crystal, symmetry, theory, remark, energy of mixing from CdAl2O4 and CdAl2S4 in the Fd-3m structure [meV/atom]
CdAl2S2O2, "Imma, No. 74", SCAN, doubtful: it includes the strain energy of another functional's geometry, 214.9